DFT results

Calculations on GaAlN2 (P3m1) ((0001)-plane biaxial strain: +1%, cell clamped out of plane) with GLLB-SC yield a computed band gap of 4.41 eV.

Calculations on GaBP2 (P3m1) ((0001)-plane biaxial strain: +2%, cell clamped out of plane) with GW (G0W0 from PBEsol) yield a computed band gap of 1.16 eV.

Calculations on RhNiAl2 (P4/mmm) with AM05 yield a computed band gap of 0.00 eV.

With PBEsol, we obtain for Mo4GaSe8 (F-43m) (+0.8% biaxial strain in the (001) plane) a computed band gap of 0.00 eV.

Calculations on SrCaZrTiO6 (I-4) (+2% [100] uniaxial strain) with r²SCAN yield a computed band gap of 3.35 eV.

Calculations on In4Al2N3As3 (Pmm2) (-1% (001) biaxial strain) with PBEsol yield a computed band gap of 0.00 eV.

Experimentally, Sc2O3 (cubic, Ia-3) has a band gap of 6.0 eV. Calculations on Sc2O3 (C2/m) with HSE06 yield a computed band gap of 5.55 eV.

Calculations on PbZnTe2 (P3m1) with PBE+D3 yield a computed band gap of 0.31 eV.

Experiment gives HfSiO4 (amorphous) a band gap of 6.0 eV. With GW (G0W0 from PBE), we obtain for HfSiO4 (Cmmm) a computed band gap of 3.76 eV.

With HSE06@PBE, we obtain for Cd2SnZnO4 (Pmm2) (-1% [001] uniaxial strain) a computed band gap of 1.40 eV.

When unstrained NaBr (NaCl structure, Fm-3m) is measured, the band gap is 7.5 eV. With GW (G0W0 from PBE), we obtain for NaCl-type NaBr (-2.4% (001) biaxial strain) a computed band gap of 6.85 eV.

Calculations on TiMoN2 (P-3m1) (+0.5% (0001) biaxial strain) with PBEsol yield a computed band gap of 0.00 eV.